When Cu2SnZr in P63/mmc is calculated with DFT (PBEsol), the lowest zone-center optical phonon frequency (negative if imaginary) is 93.91 cm⁻¹.
When the GeIn4S3(100) surface in Pmmn (film thickness 8.3 Å) is calculated with hybrid DFT (HSE06), the calculated bandgap energy is 0.00 eV.
When HfNi6Sb in P4/mmm is calculated with DFT (PBEsol), the near-Fermi-level density of states (DOS, window half-width ≈ 0.4 eV) is 0.534 states/eV per atom.
We ran DFT (r2SCAN) on a neutral oxygen vacancy defect (site 2 of 3) in KCrC4H4O10 in C2/m (pure-element reservoirs, 40-atom supercell) and found that its E_f is 4.52 eV.
We ran DFT (r2SCAN) on the FeGaMn2(110) surface in F-43m (film thickness 6.0 Å) and found that its magnetic moment is 2.23 Bohr magnetons per atom.
When the (10-10) surface plane of cesium calcium iodide (CsCaI3) in R-3c (film thickness 5.0 Å) is calculated with hybrid DFT (HSE06), the ionization potential (IP) is 7.11 eV.
When the CoFe2Ni(110) surface in Pmmm (film thickness 4.0 Å) is calculated with DFT (r2SCAN), the magnetic moment is 2.11 Bohr magnetons per atom.
When a neutral scandium vacancy defect (18-fold site) in Ni12P7Sc2 in P-6 (pure-element reservoirs, 42-atom supercell) is calculated with SevenNet-0 (machine-learned potential), the E_f is 3.28 eV.
When the CuMgPd2(110) surface in Fm-3m (film thickness 4.3 Å) is calculated with DFT-LDA, the near-Fermi-level density of states (DOS, window half-width ≈ 0.2 eV) is 0.296 states/eV per atom.
When a neutral lead vacancy defect (site 4 of 6) in Pb3S2Se in Cm (36-atom host supercell) is calculated with hybrid DFT (HSE06), the calculated width of the largest electronic gap close to EF is 0.951 eV and the calculated highest occupied to lowest unoccupied eigenvalue gap is 0.000 eV.
We ran DFT (PBEsol) on Ca4MgSTe4 in Immm and found that its cell volume per atom is 28.5 A^3/atom.
We ran hybrid DFT (HSE06) on Zn2SnGeAs4 in I-4 and found that its reciprocal of the direction-averaged inverse hole effective mass is 0.116 m₀ and its ΔE_mix vs. I-42d ZnSnAs2 and I-42d ZnGeAs2 is 5.028 meV per atom.
When a neutral gold vacancy defect (14-fold site) in Au8BaCu4 in C2/m (26-atom host supercell) is calculated with hybrid DFT (HSE06), the near-Fermi-level density of states (DOS, window half-width ≈ 0.4 eV) is 0.206 states/eV per atom.
When Co3Rh2 in I4/mmm is calculated with PBEsol+DMFT, the largest paramagnetic-state d-shell local moment at long times is 0.946 μ_B, the max. d-shell μ_inst is 1.671 μ_B and the quasiparticle mass renormalization is 2.288.
When the Cs3K2RbSb2(11-20) surface in P3m1 (film thickness 15.4 Å) is calculated with hybrid DFT (HSE06), the ionization potential (IP) is 2.55 eV.
We ran hybrid DFT (HSE06) on tin replacing aluminum (2-fold site) in Al9BaMn2 in P6/mmm (Sn doping level: 5.56%) and found that its near-Fermi-level density of states (DOS, window half-width ≈ 0.4 eV) is 0.258 states/eV per atom, its DOS spin polarization near EF is -37.22 %, its total magnetic moment per cell is 7.89 μ_B and its maximum spin magnetic moment on a single atom is 2.733 μ_B.